DFT results

Compound  Symmetry  Method  Enthalpy of formation [eV atom⁻¹]  experiment
K<sub>4</sub>PaPu<sub>3</sub>O<sub>12</sub>  Im-3m, No. 229  r²SCAN+U  -2.95  -
Fr<sub>2</sub>RbTlCl<sub>6</sub>  Fm-3m, No. 225  r²SCAN+rVV10  -1.80  -
KNa3Al4Si4O16  P63  r²SCAN  -2.99  -
ZrGe  Fm-3m  r²SCAN  -0.85  -
NaInMo<sub>2</sub>O<sub>8</sub>  P-1, No. 2  r²SCAN  -2.11  -
TlCu<sub>4</sub>F<sub>7</sub>  Immm, No. 71  r²SCAN+U  -1.64  -
CoF2  P42/mnm  r²SCAN+U  -2.36  formation enthalpy = -671.5 kJ/mol (298.15 K)
Ca<sub>3</sub>In  P6<sub>3</sub>/mmc, No. 194  r²SCAN  -0.36  -
Ti<sub>2</sub>As  I4/mmm, No. 139  r²SCAN  -0.93  -
Ti<sub>4</sub>W<sub>2</sub>Ga<sub>3</sub>C<sub>3</sub>  C2/c, No. 15  r²SCAN  -0.66  -
CsLaTe<sub>2</sub>  R-3m, No. 166  r²SCAN+rVV10  -1.76  -
Cu<sub>5</sub>Mn<sub>2</sub>O<sub>2</sub>(PO<sub>4</sub>)<sub>4</sub>  C2, No. 5  r²SCAN+U  -1.88  -
hexagonal RbMo3S3  P6_3/m, no. 176  r²SCAN  -0.96  -
K3Mn2O8  R-3m  r²SCAN+U  -1.55  -
YbCo2Al8  Pbam  r²SCAN  -0.43  -
LaSc<sub>2</sub>O<sub>4</sub>  Fd-3m, No. 227  r²SCAN  -3.52  -